Within DFT-r2SCAN, an O atom (neighbours Ga at 1.86 Å (which has 3 O), Zn at 1.93 Å (4 O), In at 2.07 Å (6 O); 3.41 Å from the defect) at an O vacancy holding one H (charge 0; as H on metal; the missing O was bonded to 1 In, 1 Ga and 1 Zn; nearest metals Ga at 1.9 Å, Zn at 1.9 Å, In at 2.5 Å, Ga at 2.6 Å and In at 2.9 Å) in amorphous InGaZnO4 (a-InGaZnO4) (remark: a learned potential made the glass; it may ionize in a larger cell; this form is never the stable one in HSE06) is found to have a s-like net spin within the atom's PAW radius of 0.003 electrons and a p-orbital spin population in the atom's PAW sphere of 0.063 electrons.
A Ga atom (neighbours O at 1.82, 1.83, 1.87 and 1.88 Å; nearest metal Ga at 2.99 Å; 4.13 Å from the defect) at an O vacancy with one H 3.0 Å away (charge 0; as H on metal; the missing O was bonded to 3 Ga; the metals nearest to the vacant site are Ga at 1.2 Å, Ga at 1.8 Å, Ga at 2.5 Å, Ga at 3.1 Å and Ga at 3.2 Å) in amorphous Ga2O3 was studied in DFT-r2SCAN (remark: a learned potential made the glass; this form is never the stable one in HSE06), where its s-like net spin within the atom's PAW radius equals 0.002 electrons, its p-orbital spin population in the atom's PAW sphere equals 0.002 electrons and its d spin density integrated over the atom's PAW sphere equals 0.001 electrons.